Calculated properties

Compound, Case, Theory, Remark, Electronic reaction energy [eV], Reaction free energy with each gas at 1 bar (200 °C) [eV], Reaction free energy with each gas at 1 bar (300 °C) [eV], Reaction free energy with each gas at 1 bar (400 °C) [eV]
the reaction Ru(C2H5)Cp(CO)2(g) + 7 NH3(g) → Ru(s) + 7 HCN(g) + 2 CO(g) + 12 H2(g), -, r2SCAN+rVV10//rev-vdW-DF2, "this method missed its lab check, putting depositions too far uphill", 18.70, 7.52, 5.78, 4.02
reaction 2 Co(iPr-amd)2(g) + 9 Al(CH3)3(g) + 3/2 H2(g) → Co2Al9(s) + 10 CH3CHCH2(g) + 8 HCN(g) + 21 CH4(g), "iPr-amd: N,N'-diisopropylacetamidinate", r2SCAN+rVV10//rev-vdW-DF2, "this method missed its lab check, putting depositions too far uphill", 4.49, -13.11, -16.52, -19.86